Crystal; Symmetry; Method; Result
O8S2TlY; C2/m, no. 12; r²SCAN; "mh* at 6° from [10−1] 3.4 m_e; hole effective mass along the b axis 6.3 m_e; mh* at 3° from [101] 8.9 m_e"
AuCsS; Cmcm, no. 63; r²SCAN+rVV10; "c-axis hole mass mh,c 0.60 m_e; hole effective mass along a 1.2 m_e; hole effective mass along the b axis 4.3 m_e"